## Zn2PdAu (Fm-3m, no. 225)
DFT (PBE) results
mass density: 11.79 g/cm³
avg. NN distance r_NN: 2.708 angstrom
a: 6.254 angstrom
average nearest-neighbor distance at the 8-coordinate Pd site: 2.708 angstrom